Simulation summary

Al(CH3)Cl2* → Al(CH3)Cl* + Cl* step on the (001) face of Al/Cu-terminated η2-CuAl, indexed with b < c < a by rev-vdW-DF2 → Al-Cl distance in the transition state (breaking bond) 3.48 Å, magnitude of the transition state's imaginary frequency (rigid slab) 75 cm-1, net Bader charge on the adsorbate in the transition state -1.34 e, zero-point correction to the forward barrier -0.02 eV
AlCl2I(ads) → AlClI(ads) + Cl(ads) on Al-terminated NiAl(100) by rev-vdW-DF2 → Al-Cl distance in the transition state (breaking bond) 3.24 Å, magnitude of the transition state's imaginary frequency (rigid slab) 89 cm-1, net Bader charge on the adsorbate in the transition state -1.50 e, zero-point correction to the forward barrier -0.02 eV